The (010) surface plane of VMo (space group Cmmm) was studied in the study of adsorption in BEEF-vdW (on RPBE's structures), where its Bayesian error estimate σ for the adsorption energy of oxygen (BEEF-vdW) equals 0.19 eV, its Bayesian error estimate σ for the adsorption energy of nitrogen (BEEF-vdW) equals 0.29 eV and its spread of the difference between the N* and O* binding energies across the BEEF-vdW ensemble equals 0.31 eV.
Within DFT-HSE06, InSiSe3 (space group P-31m) is found to have a calculated minimum direct energy gap of 2.10 eV and a calculated E_g^SOC of 1.72 eV.
Within DFT-r2SCAN, the (120) surface plane of ordered Mg0.75Zn0.25Te (space group Pmn2_1) is found to have a specific surface energy of 0.32 J/m^2.
Within DFT-r2SCAN, SrSbF5 (space group Pbcm) is found to have a crystal density of 4.66 g/cc, an energy above the convex hull of competing phases of -33 meV/atom and an atomization energy per atom of 4.49 eV per atom.
Within G₀W₀@r²SCAN (with r²SCAN's spin-orbit coupling added), RbSbTe2 (space group R-3m) is found to have a calculated lowest direct energy gap at the G0W0 level including spin–orbit interaction of 1.58 eV and a calculated difference between the direct and fundamental band gaps (G0W0+SOC) of 0.43 eV.
Within r²SCAN, without spin-orbit coupling, over all directions, Y18Cu6TiSi5S42 (space group R3) is found to have a conduction-band effective mass of 15.58 m0.
The (110) surface plane of ordered Ga0.75Al0.25P (space group P-43m) was studied in r²SCAN+rVV10, where its specific surface energy equals 1.09 J/m^2.
SrCu (space group P6_3/mmc) was studied in r²SCAN+rVV10 (remark: another defect is cheaper), where its lowest formation energy of an A_B + B_A antisite defect pair equals 3.55 eV.